At the r2SCAN+rVV10 level, GaTe4Zn2 (space group I-42m, no. 121) shows a centroid of the occupied Te 5s PDOS (EF = 0) of -10.78 eV, an electron occupation of the 5p subshell per tellurium atom of 4.6 and a centroid of the occupied Te 5p PDOS (EF = 0) of -2.14 eV. According to r²SCAN, MnIrZn2 (space group I4/mmm) has a Js of 0.89 T and a spin polarisation at the Fermi level of -8 %. According to r2SCAN+rVV10 shifted to the HSE06 gap, MoS2Se2W (space group P3m1, no. 156) has a no(589 nm) of 4.86 and an index of refraction along c at a wavelength of 589 nm of 3.30. At the r2SCAN+rVV10 level, F6SnZr (space group P2/c, no. 13) shows an electron occupation of the 2p subshell per fluorine atom of 5.6 and a F 2p-band center vs. VBM (occupied states) of -4.01 eV.